Computed values

compound & symmetry & system & theory & remark & result \\
\hline
Rh$_{2}$CuGe & Fm$\bar{3}$m, no. 225 & iridium substituting for rhodium (IrRh), 1 in 16 & r2SCAN meta-GGA & - & mean density of states in a window of roughly ±0.4 eV centred on E$_{F}$ 0.403 states/eV per atom \\
AlB2-type TaB$_{2}$(10$\bar{1}$1) surface & - & 4.1 Å film & r²SCAN+SOC & - & mean density of states in a window of roughly ±0.2 eV centred on E$_{F}$ 0.218 states/eV per atom \\
Ti$_{3}$Pt$_{3}$GeSi$_{2}$ & Imm2, no. 44 & neutral germanium monovacancy (VGe), 36-atom cell & HISS & - & theoretical largest gap near E$_{F}$ 0.288 eV; theoretical HOMO-LUMO energy gap ΔE$_{HL}$ 0.150 eV; highest spin magnetic moment among all atomic sites 0.589 Bohr magnetons \\
RuRh$_{2}$Pt(100) surface & I4/mmm, no. 139 & 9.5 Å film & HSE06 hybrid DFT & doubtful: it includes the strain energy of another functional's geometry & γ$_{surf}$ 2.77 J/m^2 \\
ScAl$_{2}$GaO$_{6}$ & R3, no. 146 & tin substituting for aluminum (SnAl) (site 2 of 2), 1 in 8 & HSE06 hybrid DFT & - & theoretical largest gap near E$_{F}$ 3.589 eV; theoretical HOMO-LUMO energy gap ΔE$_{HL}$ 0.949 eV; total spin moment m$_{s}$ of the cell 0.988 Bohr magnetons; highest spin magnetic moment among all atomic sites 0.358 Bohr magnetons \\
Cu$_{3}$SiTe$_{4}$ & I$\bar{4}$2m, no. 121 & - & r2SCAN meta-GGA & - & lattice parameter a 5.883 Å; c 11.85 Å \\
ordered Cd$_{0.5}$Zn$_{0.5}$S$_{0.5}$Se$_{0.5}$(100) surface & Pmn2$_{1}$, no. 31 & 6.1 Å film & HSE06 hybrid DFT & - & CBM depth below vacuum 3.52 eV \\
MnAu$_{4}$Ag(101) surface & P4/mmm, no. 123 & 12.5 Å film & r²SCAN+rVV10 & not the ground state; doubtful: it includes the strain energy of another functional's geometry & γ$_{surf}$ 1.57 J/m^2 \\